Simulation summary

Calculations on N diffusion into the Al-terminated Al$_3$Ti(110) surface (1.4 N nm⁻², initial state: lowest-energy site ≤ 2.15 Å deep, final state: lowest-energy site 2.15–5 Å deep) with BEEF-vdW on rescaled rev-vdW-DF2 geometries (remark: not checked against measurements) yield an overall activation barrier E$_a$ (not ZPE-corrected) of 1.51 eV.
With r2SCAN+rVV10 on rescaled rev-vdW-DF2 geometries, we obtain for indiffusion of atomic nitrogen at the aluminum/ruthenium-terminated RuAl(110) surface (nitrogen coverage 1.3 nm⁻², from the most favorable site on the surface to the most favorable one at most 2.15 Å beneath it) (remark: not checked against measurements; the slab may have a lower magnetic state) an overall activation barrier E$_a$ (not ZPE-corrected) of 1.67 eV.
Calculations on the reaction O-H* + O-Hf(NEtMe)3* → (O)2Hf(NEtMe)2* + HNEtMe (later ligand exchange; following O-H* + Hf(NEtMe)4 → O-Hf(NEtMe)3* + HNEtMe; the grafted Hf is bonded to two O of the surface) on hydroxylated monoclinic HfO$_2$(-111) with 2.3×10¹⁴ cm⁻² terminal and 2.3×10¹⁴ cm⁻² bridging OH groups (cell cross-section 1.31 nm² parallel to the surface) with RPBE//r2SCAN+rVV10 (remark: r2SCAN+rVV10 missed its lab check on barriers; a higher saddle may lie on the way; the path ends above the lowest product, and the step's own rise may be far lower) yield an E$_a$,overall incl. desorption (largest energy increase from any state to a later one) of 0.92 eV.
Calculations on inward diffusion of C at the Si/Ti-terminated C54-TiSi$_2$(131) surface (axes a < b < c, 1.4 C atoms/nm², from its most stable site up to 2.15 Å deep to that 2.15 to 4.3 Å deep) with r2SCAN+rVV10 on rescaled rev-vdW-DF2 geometries (remark: not checked against measurements; a host atom moved far off its site) yield an overall activation barrier E$_a$ (not ZPE-corrected) of 1.45 eV.
Calculations on the reaction O-In(NMe2)2* + NH3 → O-In(NH2)(NMe2)* + HNMe2 (co-reactant's ligand exchange; following O-H* + In(NMe2)3 → O-In(NMe2)2* + HNMe2; the grafted In is bonded to one O and one OH of the surface) on α-cristobalite SiO$_2$(101) surface with 4.9 single silanol groups/nm² (calculated in a cell of 1.63 square nanometers) with RPBE//r2SCAN+rVV10 (remark: r2SCAN+rVV10 missed its lab check on barriers; a barrierless path may exist; a higher saddle may lie on the way; a lower path may exist; the path ends above the lowest product, and the step's own rise may be far lower; the saddle covers only a later part of the step; the starting surface has a lower form) yield an overall ΔE‡ including the desorption step (greatest rise from any state to any that follows it) of 0.75 eV.
With rev-vdW-DF2//r2SCAN+rVV10, we obtain for the ligand transfer F* + SiCl2(CH3)2 → Cl* + SiFCl(CH3)2, which hands Cl to a top Ga atom (originally bonded to 3 F and 2 O) on fluorinated β-Ga$_2$O$_3$(010) with 11.6×10¹⁴ F/cm² (simulation cell with a 1.37 nm² cross-section parallel to the surface) (remark: r2SCAN+rVV10 missed its lab check on barriers; a more strongly bound state lies off this path; the ligand ends on another atom; the surface is metastable, as it has a lower form) an E$_a$,overall (largest rise from any state to a later one, incl. desorption) of 0.22 eV.
Calculations on the reaction N-H* + Sn(tBu)(NMe2)3 → N-Sn(tBu)(NMe2)2* + HNMe2 (first ligand exchange) on β-Si$_3$N$_4$(0001) slab with 6.0 NH$_2$ and 6.0 NH surface sites per nm² (calculated in a cell of 1.50 square nanometers) with HSE06-D3(BJ)//r2SCAN+rVV10 with a ωB97M-V cluster correction (remark: r2SCAN+rVV10 missed its lab check on barriers; includes a rearrangement after desorption) yield an overall ΔE‡ including the desorption step (greatest rise from any state to any that follows it) of 1.36 eV.
Calculations on the reaction O-H* + ZrCp(NMe2)3 → O-Zr(C5H5)(NMe2)2* + HNMe2 (first ligand exchange) on hydroxylated anatase TiO2(001), with 4.7 terminal OH per nm² (1.28 nm² cell) with rev-vdW-DF2//r2SCAN+rVV10 (remark: r2SCAN+rVV10 missed its lab check on barriers; no saddle was found; the barrier from the intact adsorbed state is unknown) yield an E$_a$,overall incl. desorption (largest energy increase from any state to a later one) of 0.13 eV.
Calculations on inward diffusion of F at the Si-terminated IrSi(011) surface (axes b < a < c, 1.3 F atoms/nm², from its most stable site on the surface to that up to 2.15 Å deep) with rev-vdW-DF2 (remark: not checked against measurements; the saddle leads to a state with a displaced host atom) yield an overall activation barrier E$_a$ (not ZPE-corrected) of 5.56 eV, a ΔZPE‡ of -0.01 eV and a pre-exponential factor at 300 °C of 1.9e+12 s⁻¹.
With ωB97M-V//r2SCAN+rVV10, we obtain for the reaction O-H* + InMe3 → O-InMe2* + CH4 (first ligand exchange) on bixbyite In$_2$O$_3$(111) with a bridging hydroxyl coverage of 3.4 OH/nm² (cell cross-section 1.78 nm² parallel to the surface) (remark: r2SCAN+rVV10 missed its lab check on barriers; the path ends above the lowest product, and the step's own rise may be far lower) an E$_a$,overall incl. desorption (largest energy increase from any state to a later one) of 1.05 eV.
Calculations on subsurface B migration toward the (110) surface of Cu (B coverage 1.8 nm⁻², lowest-energy subsurface site (depth ≤ 2.15 Å) → lowest-energy adsorption site) with r2SCAN+rVV10 on rescaled rev-vdW-DF2 geometries (remark: not checked against measurements; a host atom moved far off its site; the saddle leads to a state with a displaced host atom) yield an overall activation barrier E$_a$ (not ZPE-corrected) of 0.22 eV.
Calculations on the ligand transfer F* + BF2Cl → Cl* + BF3, which hands Cl to a top Zn atom (originally bonded to 4 F and 1 O) on fluorinated wurtzite ZnO(10-10), with 11.9 F per nm² (1.34 nm² cell) with HSE06-D3(BJ)//r2SCAN+rVV10 (remark: r2SCAN+rVV10 missed its lab check on barriers; no saddle was found; the barrier from the intact adsorbed state is unknown; the surface is metastable, as it has a lower form) yield an E$_a$,overall (largest rise from any state to a later one, incl. desorption) of 0.73 eV.